Calculated properties

Q: What does a dielectric-dependent hybrid + SOC give for the BaZr₀.₅Sn₀.₅O₃/Sr₀.₅Pb₀.₅Zr₀.₇₅Hf₀.₂₅O₃ heterojunction, coherently strained to (001)-oriented Sr₀.₅Pb₀.₅Zr₀.₇₅Hf₀.₂₅O₃ (remark: this method failed a lab check: barrier for electrons)?
A: The conduction band discontinuity ΔE_c (positive if higher in Sr₀.₅Pb₀.₅Zr₀.₇₅Hf₀.₂₅O₃) is -1.042 eV.

Task: estimate the r2SCAN with HSE06 band edges result for Pt₃Sn on a c-BN(001) substrate (remark: this method failed its lab check).
Answer: electron injection barrier 3.34 eV and hole injection barrier 2.44 eV

Q: What does r2SCAN with HSE06 band edges give for a crystalline RuTa electrode on a-HfSiO₄ (remark: a learned potential made the glass; doubtful)?
A: The hole injection barrier is 4.301 eV.

Task: estimate the r2SCAN+rVV10 result for a TaAs₂(100)/YIr₂(110) stack.
Answer: ideal work of separation (W_sep) 3.55 J/m2, minimum interfacial distance 2.33 Å and work function of TaAs₂ minus that of YIr₂ 0.49 eV